Computed values

According to PET-OMat-S (machine-learned potential), Cu2NiSiSe2Te2 (space group C2) has a lowest optical phonon at the zone centre (negative if imaginary) of 62.43 cm⁻¹. According to PET-OMat-S (machine-learned potential), Sn2Sb2Te5 (space group Cm) has a lowest optical phonon at the zone centre (negative if imaginary) of 17.59 cm⁻¹. At the DFT (PBEsol) level, HfNi2P2 (space group I4/mmm) shows a lowest optical phonon at the zone centre (negative if imaginary) of 125.8 cm⁻¹. According to DFT (PBEsol), ScInN2 (space group P4/nmm) has a lowest optical phonon at the zone centre (negative if imaginary) of 114.5 cm⁻¹, a mean lattice thermal conductivity at 300 K of 13.01 W/(m K), a lattice thermal conductivity across the c axis at 300 K of 14.66 W/(m K), a lattice thermal conductivity along the c axis at 300 K of 9.713 W/(m K) and a mean lattice thermal conductivity at 300 K with a single isotope of each element of 13.03 W/(m K). According to HSE06 hybrid DFT, InGa2Al3As6 (space group P3m1) (+3% equibiaxial strain in (0001)) has a lowest optical phonon at the zone centre (negative if imaginary) of 36.81 cm⁻¹. According to GFN1-xTB (tight binding), Al4PAs3 (space group I-42m) has a lowest optical phonon at the zone centre (negative if imaginary) of 67.58 cm⁻¹. At the EAM (force field) level, Ti2CuAg3 (space group P-6m2) (+1.5% biaxial strain in the (11-20) plane, other dimensions held) shows a lowest optical phonon at the zone centre (negative if imaginary) of -38.60 cm⁻¹. At the HISS level, L12 HfIr3 (+2.25% [001]/[110] shear strain) shows a lowest optical phonon at the zone centre (negative if imaginary) of 144.4 cm⁻¹. According to DFT (PBEsol), W3NbC2Si2 (space group P3m1) has a lowest optical phonon at the zone centre (negative if imaginary) of 78.89 cm⁻¹. At the r2SCAN meta-GGA level, GeTe2 (space group Pbcn) (+4.5% [100]/[001] shear strain) shows a lowest optical phonon at the zone centre (negative if imaginary) of -28.54 cm⁻¹. According to PET-OMat-S (machine-learned potential), K2PbSnSb2 (space group P3m1) has a lowest optical phonon at the zone centre (negative if imaginary) of 27.41 cm⁻¹. At the vdW-DF3-opt1 level, YRhTe (space group F-43m) shows a lowest optical phonon at the zone centre (negative if imaginary) of 146.5 cm⁻¹. At the DFT (PBEsol) level, Pb3SnSe2Te2 (space group R3m) shows a lowest optical phonon at the zone centre (negative if imaginary) of 38.21 cm⁻¹, a mean lattice thermal conductivity at 300 K of 1.115 W/(m K), a lattice thermal conductivity across the c axis at 300 K of 1.075 W/(m K), a lattice thermal conductivity along the c axis at 300 K of 1.196 W/(m K) and a mean lattice thermal conductivity at 300 K with a single isotope of each element of 1.118 W/(m K). At the SevenNet-l3i5 (machine-learned potential) level, MnCo3 (space group R-3m) (fixed RuCo3 cell) shows a lowest optical phonon at the zone centre (negative if imaginary) of 75.18 cm⁻¹. At the DFT (PBEsol) level, In3AlN4 (space group R3m) shows a lowest optical phonon at the zone centre (negative if imaginary) of 62.76 cm⁻¹. According to WC, LaInSeS (space group Pm) has a lowest optical phonon at the zone centre (negative if imaginary) of 47.18 cm⁻¹. At the DFT (PBEsol) level, CsLuS2 (space group P63/mmc) shows a lowest optical phonon at the zone centre (negative if imaginary) of 36.20 cm⁻¹, a mean electronic relative permittivity of 5.435, a long-wavelength refractive index (mean over directions) of 2.331 and a birefringence (extraordinary less ordinary index) of -0.139. According to r2SCAN meta-GGA, LaMoN3 (space group Pmc21) has a lowest optical phonon at the zone centre (negative if imaginary) of 56.19 cm⁻¹, a mean electronic relative permittivity of 11.04 and a long-wavelength refractive index (mean over directions) of 3.323. At the PET-OMat-S (machine-learned potential) level, V6Al2C (space group Immm) (remark: doubtful) shows a lowest optical phonon at the zone centre (negative if imaginary) of 107.2 cm⁻¹. According to HSE06 hybrid DFT, HfTiMoPd (space group F-43m) has a lowest optical phonon at the zone centre (negative if imaginary) of 158.0 cm⁻¹. At the DFT (PBEsol) level, FeSi2 (space group P4/mmm) (-0.8% biaxial strain in the (001) plane) shows a lowest optical phonon at the zone centre (negative if imaginary) of 232.9 cm⁻¹. According to DFT (PBEsol), Y6In2GaP3 (space group C2/m) (biaxially strained by +1% in the (010) plane, cell otherwise fixed) has a lowest optical phonon at the zone centre (negative if imaginary) of 49.68 cm⁻¹. According to DFT (PBEsol), Ga4Al2BSb7 (space group R3m) has a lowest optical phonon at the zone centre (negative if imaginary) of 26.84 cm⁻¹. According to DFT (PBEsol), Ga3AlN2Sb2 (space group Cmm2) (fixed Ga3AlN2As2 cell) has a lowest optical phonon at the zone centre (negative if imaginary) of -34.19 cm⁻¹.